Simulation summary

PBEsol+D3 predicts that Mg2CdSnO4 (Pm) (at 4 GPa) (remark: doubtful: the cells may differ in a second way, such as a distortion that only some of them made, so their differences needn't come from the stated change) has a volume of 12.0 Å³/atom.